Calculations on the gas-phase reaction SnMe3(OtBu) → SnMe3(OH) + Me2C=CH2 with r2SCAN-D4//PBE0-D3(BJ) (remark: not checked against measurements) yield a single-step barrier height in enthalpy at 298 K of 227.2 kJ/mol. With PBE0-D3(BJ)//ωB97X-D3(BJ), we obtain for the gas-phase formation of BCl₂N(CH₃)₂ and SiH₃Cl from BCl₃ and SiH₃N(CH₃)₂ via ligand exchange (remark: not checked against measurements) an enthalpic barrier at 298 K from infinitely separated reactants along the singlet reaction path of -31.5 kJ/mol. With CCSD(T)//PBE0-D3(BJ), we obtain for the gas-phase reaction Nb(N(CH3)2)5 → Nb(CH3NCH2)(N(CH3)2)3 + HN(CH3)2 (remark: the same calculation in ωB97M-V missed its lab check on main-group barriers) an activation enthalpy of an individual reaction step at 298 K of 131.1 kJ/mol. With PBE0-D3(BJ)//ωB97X-D3(BJ), we obtain for the gas-phase reaction MoO2Br2 + Si(OOH)(OSiH3)3 → MoO(OOSi(OSiH3)3)(OH)Br2 (second reactant: a molecular model of a hydroperoxide; surface modeled: silica) (remark: not checked against measurements; another of the model's groups binds in the highest saddle, which may lie too low) an enthalpic barrier at 298 K from infinitely separated reactants along the singlet reaction path of 48.8 kJ/mol. With PBE0-D3(BJ), we obtain for the gas-phase reaction TiCp(OMe)3 + H2O → Ti(OH)(OMe)3 + CpH (remark: not checked against measurements; the barrier from the reactants' complex may be much higher) an enthalpy of activation at 298 K (one step, relative to separated reactants) of 73.1 kJ/mol and a ΔS^‡ of the elementary step at 298 K and 1 bar, vs. separated reactants of -155 J/(mol K). Calculations on the silylation channel of the gas-phase CuI + Si₂H₆ reaction leading to Cu(SiH₃) + SiH₃I with r2SCAN-D4//ωB97X-D3(BJ) (remark: not checked against measurements; the saddle lies below the separated products) yield an enthalpic barrier at 298 K from infinitely separated reactants along the singlet reaction path of -51.1 kJ/mol. Calculations on the gas-phase reaction Ge(OMe)4 + H2O → Ge(OH)(OMe)3 + MeOH with ωB97M-V//PBE0-D3(BJ) (remark: not checked against measurements; the barrier from the reactants' complex may be much higher) yield an enthalpy of activation at 298 K (one step, relative to separated reactants) of 50.9 kJ/mol, a one-step free-energy barrier at T = 298 K and p = 1 bar, measured from the isolated reactants of 100 kJ/mol, a one-step free-energy barrier at T = 500 K and p = 1 bar, measured from the isolated reactants of 132 kJ/mol and a one-step free-energy barrier at T = 700 K and p = 1 bar, measured from the isolated reactants of 163 kJ/mol. With r2SCAN-D4//PBE0-D3(BJ), we obtain for the gas-phase reaction Al(NEtMe)3 → Al(NHMe)(NEtMe)2 + C2H4 (remark: not checked against measurements) a single-step barrier height in enthalpy at 298 K of 271.8 kJ/mol. With CCSD(T)//PBE0-D3(BJ), we obtain for the gas-phase reaction SiH2Br2 + H2O → SiHBr2(OH) + H2 (remark: not checked against measurements; the barrier from the reactants' complex may be much higher) an enthalpy of activation at 298 K (one step, relative to separated reactants) of 143.2 kJ/mol. With ωB97M-V//ωB97X-D3(BJ), we obtain for the gas-phase protolysis SiCl4 + HI → SiCl3I + HCl (remark: this method missed its lab check on activation energies) an enthalpic barrier at 298 K from infinitely separated reactants along the singlet reaction path of 183.9 kJ/mol. With r2SCAN-D4//PBE0-D3(BJ), we obtain for the gas-phase reaction AlI3 + H2O → AlI2(OH) + HI (remark: not checked against measurements; the saddle lies below the separated products; the reactants first form a complex; the barrier from the reactants' complex may be much higher) an enthalpy of activation at 298 K (one step, relative to separated reactants) of -15.2 kJ/mol. Calculations on the gas-phase reaction Al(C2H5)2(CH3) → AlH(C2H5)(CH3) + C2H4 with ωB97M(2)//PBE0-D3(BJ) (remark: the same calculation in ωB97M-V missed its lab check on main-group barriers) yield an activation enthalpy of an individual reaction step at 298 K of 131.2 kJ/mol. With r2SCAN-D4//PBE0-D3(BJ), we obtain for the gas-phase reaction GeH3(iPr) → GeH2 + C3H8 (remark: the same calculation in ωB97M-V missed its lab check) a single-step barrier height in enthalpy at 298 K of 225.9 kJ/mol. Calculations on the gas-phase reaction W(OiPr)6 → WH(OiPr)5 + Me2CO with PBE0-D3(BJ) (remark: not checked against measurements) yield a single-step barrier height in enthalpy at 298 K of 213.2 kJ/mol and a one-step activation entropy at 298 K and 1 bar of 7 J/(mol K). Calculations on the gas-phase silylation Zn(C2H5)2 + SiH4 → Zn(C2H5)(SiH3) + C2H6 with PW6B95-D3(BJ)//ωB97X-D3(BJ) (remark: not checked against measurements) yield an enthalpic barrier at 298 K from infinitely separated reactants along the singlet reaction path of 162.8 kJ/mol. With PBE0-D3(BJ)//ωB97X-D3(BJ), we obtain for the gas-phase abstraction Pt(MeCp)(CH3)3 + NH2 → Pt(cyclo[C(CH2)CHCHCHCH])(CH3)3 + NH3 (remark: the same calculation in ωB97M-V missed its lab check on activation energies) an activation enthalpy ΔH‡ at 298 K for the doublet pathway from isolated reactants of 9.3 kJ/mol. With r2SCAN-D4//PBE0-D3(BJ), we obtain for the gas-phase reaction TaCl4(OiPr) → TaHCl4 + Me2CO (remark: not checked against measurements; the saddle lies below the separated products; a structure keeps a stray imaginary mode) a single-step barrier height in enthalpy at 298 K of 159.7 kJ/mol. Calculations on the gas-phase reaction GaF3 + H2S → GaF2(SH) + HF with r2SCAN-D4//PBE0-D3(BJ) (remark: not checked against measurements; the saddle lies below the separated products; the reactants first form a complex; the barrier from the reactants' complex may be much higher) yield an enthalpy of activation at 298 K (one step, relative to separated reactants) of -50.3 kJ/mol. Calculations on the gas-phase reaction GaCl2(NEtMe) → GaHCl2 + MeN=CHMe with ωB97M-V//PBE0-D3(BJ) (remark: not checked against measurements) yield a single-step barrier height in enthalpy at 298 K of 162.1 kJ/mol, an activation Gibbs energy ΔG‡ at 298 K and 1 bar for a single step of 166 kJ/mol, an activation Gibbs energy ΔG‡ at 500 K and 1 bar for a single step of 168 kJ/mol and an activation Gibbs energy ΔG‡ at 700 K and 1 bar for a single step of 169 kJ/mol. With CCSD(T)//PBE0-D3(BJ), we obtain for the gas-phase reaction TiF4 + NH3 → TiF3(NH2) + HF (remark: not checked against measurements; the saddle lies below the separated products; the barrier from the reactants' complex may be much higher) an enthalpy of activation at 298 K (one step, relative to separated reactants) of 70.5 kJ/mol. Calculations on the gas-phase reaction SiF3(NHiPr) → SiF3(NH2) + propene with ωB97M(2)//PBE0-D3(BJ) (remark: not checked against measurements) yield a single-step barrier height in enthalpy at 298 K of 301.1 kJ/mol. Calculations on the gas-phase reaction RuCp(dmpd) + NH3 → Ru(dmpd)(NH2) + CpH (dmpd: 2,4-dimethylpentadienyl) with ωB97M-V//PBE0-D3(BJ) (remark: not checked against measurements; the saddle lies below the separated products; the barrier from the reactants' complex may be much higher) yield an enthalpy of activation at 298 K (one step, relative to separated reactants) of 201.8 kJ/mol, a one-step free-energy barrier at T = 298 K and p = 1 bar, measured from the isolated reactants of 251 kJ/mol, a one-step free-energy barrier at T = 500 K and p = 1 bar, measured from the isolated reactants of 284 kJ/mol and a one-step free-energy barrier at T = 700 K and p = 1 bar, measured from the isolated reactants of 317 kJ/mol. With r2SCAN-D4//ωB97X-D3(BJ), we obtain for the gas-phase protolysis Rh(CH2CHCH2)3 + HCOOH → Rh(CH2CHCH2)2(HCOO) + CH3CHCH2 (remark: the same calculation in ωB97M-V missed its lab check on activation energies; part of the path wasn't followed, so the barrier may be higher) an enthalpic barrier at 298 K from infinitely separated reactants along the singlet reaction path of 39.4 kJ/mol. Calculations on the gas-phase reaction SiCl3CH2CHCH2 → CH2CHCH2Cl + SiCl2 with ωB97M(2)//PBE0-D3(BJ) (remark: the same calculation in ωB97M-V missed its lab check on main-group barriers) yield an activation enthalpy of an individual reaction step at 298 K of 339.5 kJ/mol. Calculations on the gas-phase protolysis Ru(C2H5)Cp(CO)2 + HI → RuCpI(CO)2 + C2H6 with PBE0-D3(BJ)//ωB97X-D3(BJ) (remark: the same calculation in ωB97M-V missed its lab check on activation energies) yield an enthalpic barrier at 298 K from infinitely separated reactants along the singlet reaction path of 49.0 kJ/mol. With CCSD(T)//PBE0-D3(BJ), we obtain for the gas-phase reaction TiCl3(NMe2) → TiHCl3 + MeN=CH2 (remark: not checked against measurements; the saddle lies below the separated products) a single-step barrier height in enthalpy at 298 K of 215.3 kJ/mol. Calculations on the gas-phase reaction GaMe2(NEt2) → GaMe2(NHEt) + C2H4 with ωB97M(2)//PBE0-D3(BJ) (remark: not checked against measurements) yield a single-step barrier height in enthalpy at 298 K of 284.6 kJ/mol. Calculations on the gas-phase reaction ZnH(NEtMe) → Zn + HNEtMe with r2SCAN-D4//PBE0-D3(BJ) (remark: not checked against measurements) yield a single-step barrier height in enthalpy at 298 K of 224.9 kJ/mol. With PW6B95-D3(BJ)//ωB97X-D3(BJ), we obtain for the gas-phase reaction Si(CH3)2(N(CH3)2)2 + B(OH)(OSiH3)2 → Si(CH3)2(N(CH3)2)(OB(OSiH3)2) + HN(CH3)2 (second reactant: a molecular model of boron's hydroxyl; surface modeled: silica) (remark: not checked against measurements; part of the path wasn't followed, so the barrier may be higher) an enthalpic barrier at 298 K from infinitely separated reactants along the singlet reaction path of 41.8 kJ/mol. Calculations on the gas-phase reaction Si(nPr)(OMe)3 + HF → Si(nPr)F(OMe)2 + MeOH with ωB97M-V//PBE0-D3(BJ) (remark: not checked against measurements; the barrier from the reactants' complex may be much higher) yield an enthalpy of activation at 298 K (one step, relative to separated reactants) of 45.5 kJ/mol, a one-step free-energy barrier at T = 298 K and p = 1 bar, measured from the isolated reactants of 95 kJ/mol, a one-step free-energy barrier at T = 500 K and p = 1 bar, measured from the isolated reactants of 128 kJ/mol and a one-step free-energy barrier at T = 700 K and p = 1 bar, measured from the isolated reactants of 160 kJ/mol. Calculations on the gas-phase reaction AsH2(NH2) → AsH + NH3 with r2SCAN-D4//PBE0-D3(BJ) (remark: not checked against measurements; the products need a change of spin) yield a single-step barrier height in enthalpy at 298 K of 185.6 kJ/mol. With r2SCAN+rVV10//PBE0-D3(BJ), we obtain for the gas-phase reaction Al(iPr-amd)I2 → Al(CH3)I2 + CH3CH(CH3)NC(CH3)NCHCH3 (iPr-amd: N,N'-diisopropylacetamidinate) (remark: the same calculation in ωB97M-V missed its lab check on main-group barriers; the saddle lies below the separated products; a bond opens before this saddle, over an unknown barrier) an activation enthalpy of an individual reaction step at 298 K of 247.3 kJ/mol.